Calculated properties

Task: estimate the r2SCAN meta-GGA result for cubic PdP3 [No. 204].
Answer: average second-order on-site IFC of Pd atoms 164 N/m and average second-order on-site IFC of P atoms 182 N/m